With r²SCAN+rVV10, we obtain for a 2D sheet of monoclinic SnGeS<sub>2</sub>Se<sub>2</sub> (#6) (1L) a theoretical band gap of 0.62 eV. Calculations on triclinic HfZrTi<sub>2</sub>O<sub>8</sub> (#2) with PBE0 yield a theoretical band gap of 4.50 eV. With GGA-PBEsol, we obtain for a (010)-oriented orthorhombic Au<sub>2</sub>O<sub>3</sub> surface (#43) (film 9.6 angstroms in thickness) a theoretical band gap of 0.21 eV. With r²SCAN, we obtain for a (001)-oriented orthorhombic HfPdSi surface (#62) (film 15.0 angstroms in thickness) a theoretical band gap of 0.00 eV. Calculations on a 2D sheet of monoclinic SnPtS<sub>4</sub> (#10) (2 layers thick) with HSE06@PBE yield a theoretical band gap of 2.03 eV. Calculations on tetragonal BaCdPF (#129) with HSE06@PBE yield a theoretical band gap of 1.86 eV. With r²SCAN, we obtain for hexagonal BaSrH<sub>3</sub>NSe<sub>6</sub> (#190) a theoretical band gap of 0.26 eV. With HSE, we obtain for a (010)-oriented monoclinic Mg<sub>2</sub>CdHg<sub>2</sub>S<sub>2</sub>Te<sub>3</sub> surface (#8) (film 8.7 angstroms in thickness) a theoretical band gap of 2.49 eV. Calculations on tetragonal CeNi<sub>2</sub>SiGe (#107) with GGA-PBE yield a theoretical band gap of 0.00 eV. With HSEsol, we obtain for tetragonal Ba<sub>2</sub>HfZrO<sub>6</sub> (#123) a theoretical band gap of 4.71 eV. With HSE06@PBE, we obtain for a (0001) film of GaAlO3 (about 9 Å thick, with Bi for the outermost Ga) a theoretical band gap of 4.73 eV. With HSE06@PBE, we obtain for a (11-20)-oriented trigonal MgCd<sub>2</sub>Te<sub>3</sub> surface (#156) (film 4.7 angstroms in thickness) a theoretical band gap of 2.88 eV. With GGA-PBEsol, we obtain for TiSnGe4O12 (C2) a theoretical band gap of 3.09 eV. With r²SCAN+SOC, we obtain for a (111)-oriented fcc Pd surface (film 4.5 angstroms in thickness) a theoretical band gap of 0.00 eV. When bulk Pd (Fm-3m) is measured, the band gap is 0 eV (a metal, no gap). Calculations on 1T-SnS<sub>2</sub> with PBE+D3(BJ) yield a theoretical band gap of 1.16 eV. As measured, it has a band gap of 2.1 eV (n-type). With PBEsol+D3(BJ), we obtain for rhombohedral Sb (R-3m) a theoretical band gap of 0.00 eV. Measurements on Sb (amorphous) find a band gap of 0.1 eV. Calculations on a (11-20)-oriented rhombohedral InGaSbBi surface (#160) (film 9.1 angstroms in thickness) with WC yield a theoretical band gap of 0.43 eV. Calculations on the (110) surface of zinc-blende SiGe (F-43m) (11.7 Å film, hydrogen-capped) with PBE0@PBE yield a theoretical band gap of 2.20 eV. When Si0.5Ge0.5 (alloy, amorphous) is measured, the optical gap is 1.43 eV (film, hydrogenated a-Si,Ge:H, about 50 at.% Ge, magnetron sputtered, Tauc plot). With HSE, we obtain for a 2D sheet of ordered MoSe<sub>1.5</sub>S<sub>0.5</sub> a theoretical band gap of 2.21 eV. With PBEsol+U, we obtain for orthorhombic ordered Cd<sub>0.5</sub>Zn<sub>0.5</sub>O (#26) a theoretical band gap of 0.17 eV. With HSEsol, we obtain for ε-FeSi (#198) (remark: doubtful: the step to a band edge, which was taken from another method's bands, may not hold here) a theoretical band gap of 1.34 eV. As measured, FeSi (P213) has a band gap of 0.06 eV (ε, B20). With HSE06@PBE, we obtain for SnGeO4 (I41md) a theoretical band gap of 2.45 eV. With HSE06+D3(BJ), we obtain for monoclinic ordered Sb<sub>2</sub>Se<sub>1.5</sub>Te<sub>1.5</sub> (#12) a theoretical band gap of 0.24 eV. When Sb2Se1.5Te1.5 (alloy) is measured, the optical gap is 0.09 eV (optical properties). Calculations on Cu2WP2Cl2 (Fmm2) with r²SCAN+SOC yield a theoretical band gap of 0.34 eV.